Computed values

AlNOZn in Pca21, No. 29 by r2SCAN => formation energy -1.7 eV per atom
VMoSb4 in Cm by HSE06 => formation energy -0.1 eV per atom
LaPdSn in P63/mmc, No. 194 by r2SCAN => formation energy -0.9 eV per atom
Zr2SnN in R3m by LDA+SOC (remark: doubtful: it includes the strain energy of another functional's geometry) => formation energy -1.4 eV per atom
Al2GaIn2N5 in I-4m2, No. 119 by SevenNet-l3i5 (machine-learned potential) => formation energy -0.6 eV per atom
NbTa4W in Amm2, No. 38 by PET-OMAD-S (machine-learned potential) => formation energy 0.0 eV per atom
AgAsMgS4 in I-4, No. 82 by AM05 => formation energy -0.4 eV per atom
CGa4O4 in I-4, No. 82 by SevenNet-l3i5+D3(BJ) (machine-learned potential) => formation energy -1.3 eV per atom
Rb2SnTe4Zn in I-42m, No. 121 by PET-OMAD-S (machine-learned potential) => formation energy -0.6 eV per atom
Al3Cu3S2Se4 in Cm, No. 8 by LDA => formation energy -0.6 eV per atom
CaMgTe5Zn3 in Imm2, No. 44 by r2SCAN => formation energy -0.8 eV per atom
HfPtRhSi in I-4m2, No. 119 by PET-OMat-S (machine-learned potential) => formation energy -0.8 eV per atom
Ag2GaS4Sr in I-42m, No. 121 by r2SCAN => formation energy -1.0 eV per atom
BrF2K in P63/mmc, No. 194 by r2SCAN => formation energy -1.9 eV per atom
SrGeV2O8 in C2/m by PBEsol => formation energy -2.4 eV per atom
O8SiSn6 in F-43m, No. 216 by HSE06 => formation energy -1.5 eV per atom